Formula; Symmetry; System; Method; Result
Ag5RhPt2; P3m1; -; r2SCAN; net moment 0.04 μB/atom
HfAuAg4; F-43m; -; PET-MAD-S 1.6 (machine-learned potential); lowest optical phonon at the zone centre (negative if imaginary) -49.19 cm⁻¹
Ag8Ni; I4/mmm; -1.5% biaxial strain in the (001) plane; MACE-MPA-0 (machine-learned potential); volume 17.1 Å³/atom
AgZn5; F-43m; -; PET-OMAD-S (machine-learned potential); bulk modulus 92 GPa